Q: What does r²SCAN+rVV10//rev-vdW-DF2 give for *CH₂CH(CH₂)O + *O → *CH₂CH(CH)O + *OH on Rh(100) (remark: the same calculation in rev-vdW-DF2 missed its lab check)?
A: The activation barrier from the separately adsorbed reactants is 1.20 eV.